trigonal Fe2SeTe (P-3m1) / PBE (remark: doubtful) / average DOS within approximately ±0.2 eV of the Fermi level: 1.048 states/eV per atom / spin polarisation near the Fermi level: -38.40 %